Simulation summary

According to DFT (LDA), Nb3MoAl4 (P-1) (remark: doubtful: it includes the strain energy of another functional's geometry) has an energy relative to the I4mm order of 2.562 meV/atom.
According to PET-OMat-S (machine-learned potential), Pt2Ni2AgRu3 (Pmm2) has an energy relative to the I4mm order of -66.84 meV/atom.
At the HISS level, La2Lu2SiGeO (Cmcm) (remark: doubtful: it includes the strain energy of another functional's geometry) shows an energy relative to the I4mm order of 0.508 meV/atom.
At the DFT-HSE06 level, Ti4NbW3Cu4 (Pmm2) (remark: doubtful: it includes the strain energy of another functional's geometry) shows an energy relative to the I4mm order of 1.922 meV/atom.
At the r2SCAN+D3(BJ)-ATM level, YScZr6Cu4 (Pmm2) (remark: doubtful: it includes the strain energy of another functional's geometry) shows an energy relative to the I4mm order of -0.764 meV/atom.
According to PET-MAD-S 1.6+D3(BJ) (machine-learned potential), Rb2I3BrF2 (Pmm2) has an energy relative to the I4mm order of -9.208 meV/atom.